Task: estimate the SCAN result for the (110) surface of rock-salt BaSe (Fm-3m) (11.6 Å film) (remark: doubtful: it includes the strain energy of another functional's geometry).
Answer: specific surface energy 0.7 J m⁻²

Q: What does LDA give for Ag4CuAl5 (P-6m2) (remark: doubtful: it includes the strain energy of another functional's geometry)?
A: The ΔE_f is -0.1 eV atom⁻¹.

In the lab, AlP (F-43m) shows a Debye temperature of 687 K (300 K).
Q: What does revPBE+D3 give for B3 aluminum monophosphide?
A: The longitudinal sound velocity v_l (polycrystalline) is 7.994 km s⁻¹, the isotropic aggregate V_S is 4.471 km s⁻¹ and the Debye temperature from elastic constants is 541.1 K.

Q: What does PBE give for O substituting for N in WMoN2 (P-6m2) (under +1% of biaxial strain in the (0001) plane, 5.56% O)?
A: The density of states within about 0.4 eV of the Fermi energy is 0.526 states/eV per atom.

In the lab, bulk CoTiO3 (R-3) shows a band gap of 2.28 eV.
Task: estimate the WC result for the ilmenite cobalt titanium trioxide (0001) surface (9.2 Å thick film).
Answer: calculated bandgap 0.0 eV

Task: estimate the r²SCAN result for NbSiC2 (R3m).
Answer: lattice constant a 3.201 Å and c-axis length 16.62 Å

Measurements on InAs (F-43m) find an ionisation energy of 5.3 eV (photoemission threshold).
Task: estimate the r2SCAN+D3(BJ) result for the (11-20) surface of wurtzite InAs (P63mc) (10.7 Å film).
Answer: ionization potential (IP) 5.2 eV

Q: What does PBE give for the ordered Si0.5Sn0.5 (001) surface (Pmma) (12.1 Å thick hydrogen-passivated film)?
A: The conduction band minimum below the vacuum level is 3.9 eV.